* clean Ru(0001), O atom (in O2Ru; bonded to Ru) of reacted RuO4 (split into O2Ru (on Ru) and 2 × O (on Ru)), coverage 0.99 per nm²: r²SCAN ΔSCF on r²SCAN+rVV10 geometries (remark: its lab check passed, but had no case like this; other products may be lower) O 1s binding energy (referenced to the Fermi level, calibrated to one measured line) 529.27 eV
* elementary step CH₃OH* → CH₂OH* + H* at the Ni/Si-terminated (111) surface of NiSi: r²SCAN+rVV10//rev-vdW-DF2 (remark: not checked against measurements) reaction energy with each species adsorbed separately -0.48 eV
* α-cristobalite SiO2(101) with 4.9 single silanols per nm², N atom (in a molecule with no bond to the surface; bonded to 2 C and Si; accepting an H bond from O) of intact adsorbed SiMe3(NEt2), coverage 0.61 per nm²: r²SCAN on r²SCAN+rVV10 geometries atoms-in-molecules (AIM) charge on N in the ground state -1.50 e, final-state Bader charge of N, including the core-hole charge -1.32 e, ΔN_Bader of the adsorbate (core-hole state minus ground state, overestimates charge transfer) 0.11
* isolated neutral Mn–Xe diatomic system, lowest electronic state found, spin-unrestricted: scalar-relativistic r²SCAN net number of unpaired electrons at 0.7 Å 1, net number of unpaired electrons at 0.8 Å 1, net number of unpaired electrons at 0.9 Å 1, net number of unpaired electrons at 1 Å 1, net number of unpaired electrons at 1.1 Å 1, net number of unpaired electrons at 1.2 Å 3